## RbVO2 (I-42d)
HSE06 hybrid DFT results
spin-alignment-induced bandgap narrowing in HSE06: 0.52 eV
HSE06 band gap in the ferromagnetic state: 1.80 eV

## Na4Mg(CN2)3 (Im-3m)
r2SCAN meta-GGA results
heat of formation: -0.66 eV per atom

## ReGaSi (P4/mmm)
r2SCAN meta-GGA results
total magnetic moment per atom: 0.00 μ_B/atom

## CoFe3O6 (R-3)
r2SCAN meta-GGA results
largest atomic magnetic moment: 3.75 μB
volume magnetization μ0M: 0.00 T
energy advantage of parallel spin alignment over the best alternative arrangement: -299 meV per magnetic atom

## Cs4CuHgO4 (C2/c)
r2SCAN+rVV10 results
D_calc: 5.32 g/cm³
energy above the lowest-energy combination of other phases: 93 meV per atom
cohesive energy (E_coh): 3.06 eV per atom

## zinc imide (Pmn2_1)
r2SCAN meta-GGA results
total magnetic moment per atom: 0.00 μ_B/atom

## Rb5Sn2I3 (C2)
r2SCAN+rVV10 results
calculated Eg^dir: 1.19 eV

## KCuSn3 (I4mm)
DFT (PBE) results
cell volume per atom: 27.2 Å^3/atom

## BaCrReO6 (F-43m)
r2SCAN+U results
D_calc: 6.74 g/cm³
energy above the lowest-energy combination of other phases: 136 meV per atom

## LaIrSi (P213)
r2SCAN meta-GGA results
smallest principal plasma frequency: 2.52 eV
largest principal value of the plasma frequency tensor: 2.52 eV
root-mean-square band velocity at EF: 4.23 10⁵ m/s
electron mean free path–resistivity product λρ_0: 33.8 10⁻¹⁶ Ω m²
ρ0λ along the optimal transport axis: 33.8 10⁻¹⁶ Ω m²
ρ × λ (worst-case axis): 33.8 10⁻¹⁶ Ω m²

## barium zirconium trisulfide (Cmc2_1)
r2SCAN meta-GGA results
total magnetic moment per atom: 0.00 μ_B/atom

## CuTa2O6 (Immm)
DFT (PBE) results
incompressibility: 182 GPa

## Na3GdCl6 (R-3)
r2SCAN meta-GGA results
heat of formation: -2.29 eV per atom

## double perovskite NaBa2ReO6
DD-r2SCANH with spin-orbit coupling results
bandgap difference (lowest direct − fundamental, DD-r2SCANH): 0.05 eV

## Na2TlBi (Fm-3m)
DFT (PBE) results
D_calc: 6.59 g/cm³
energy above the lowest-energy combination of other phases: -15 meV per atom
cohesive energy (E_coh): 1.98 eV per atom
total density of states (TDOS) at EF: 0.02 per eV per atom

## PaUHf (P63/mmc)
r2SCAN meta-GGA results
largest atomic magnetic moment: 1.74 μB
volume magnetization μ0M: 0.00 T
absolute DOS spin polarization at EF: 0.0 %
energy advantage of parallel spin alignment over the best alternative arrangement: -141.2 meV per magnetic atom

## Cs5SeI3 (P4/mmm)
HSE06 hybrid DFT results
calculated E_gap: 1.38 eV

## AgGaI4 (Cmcm)
r2SCAN meta-GGA results
heat of formation: -0.48 eV per atom

## LiAgO2 (F222)
r2SCAN meta-GGA results
calculated E_gap: 0.90 eV

## Tl2CdSiSe4 (I-42m)
HSE06 hybrid DFT results
calculated Eg^dir: 1.26 eV

## FeThN2 (P4/mmm), no spin
r2SCAN meta-GGA results
heat of formation: -0.97 eV per atom

## LuTa2B4 (Immm)
DFT (PBE) results
cell volume per atom: 11.1 Å^3/atom

## MnTaWO6 (P4_2nm)
r2SCAN+U results
total magnetic moment per atom: 0.00 μ_B/atom

## RbHg2F6 (P4/mmm)
r2SCAN meta-GGA results
calculated E_gap: 0.00 eV

## Li6UO6 (R-3m)
r2SCAN meta-GGA results
shear modulus μ: 42 GPa
modulus of elasticity in tension: 108 GPa

## FeNi2Si2 (P-3m1)
r2SCAN meta-GGA results
D_calc: 6.31 g/cm³
cohesive energy (E_coh): 4.93 eV per atom
total density of states (TDOS) at EF: 0.432 per eV per atom

## CuAuI2 (Ibam)
HSE06 hybrid DFT results
calculated Eg^dir: 2.55 eV

## ScMg2Ni6B2P (R-3m)
r2SCAN meta-GGA results
calculated E_gap: 0.00 eV

## NaLiGeF6 (P312)
PBE0 results
calculated Eg^dir: 9.76 eV
D_calc: 3.26 g/cm³
energy above the lowest-energy combination of other phases: -4 meV per atom

## PbI2 (I41/amd)
DFT (PBE) results
total magnetic moment per atom: 0.00 μ_B/atom

## LaB2O4Cl (P-1)
r2SCAN meta-GGA results
heat of formation: -2.96 eV per atom

## Cs2YSb2 (Immm)
HSE06 hybrid DFT results
calculated Eg^dir: 0.78 eV